Computed values

gallium monophosphide in F-43m, substitutional Cu on the Ga site at the P core of the Lomer edge dislocation, Burgers vector 1/2⟨110⟩, line along ⟨110⟩, glide plane (001), core structure: 5/7 ring, one defect per 15.4 Å of line by r²SCAN (remark: the crystal between the cell's cores is strongly sheared) => distance from Cu to its nearest atom (at the core, charge -2) 2.31 Å, Löwdin charge of Cu (at the core, charge -2) 0.74 e, distance of its best site from the core's centre (charge -2) 3.5 Å, excess Voronoi volume of its best site in the clean core (charge -2) 18.0 %
indium monophosphide in F-43m, interstitial Cu at the perfect screw dislocation, Burgers vector 1/2⟨110⟩, line along ⟨110⟩, core structure: glide set, reconstructed with a double period, one defect per 16.7 Å of line by r²SCAN => distance from Cu to its nearest atom (in the bulk, charge +1) 2.38 Å, Löwdin charge of Cu (in the bulk, charge +1) 0.81 e
zinc monosulfide in F-43m, Zn-site Cu at the 30° S-core Shockley partial, Burgers vector 1/6⟨112⟩, line along ⟨110⟩, glide plane (111), core structure: glide set, unreconstructed, one defect per 15.2 Å of line by r²SCAN => distance from Cu to its nearest atom (at the core, charge +1) 2.26 Å, Löwdin charge of Cu (at the core, charge +1) 0.65 e, distance of its best site from the core's centre (charge +1) 2.8 Å, excess Voronoi volume of its best site in the clean core (charge +1) -0.4 %